Computed values

Calculations on Al8CoFeMn2 (I4/mmm) with r2SCAN (remark: doubtful; without LO-TO splitting) yield a highest-frequency Γ mode without LO–TO splitting of 449 cm^-1.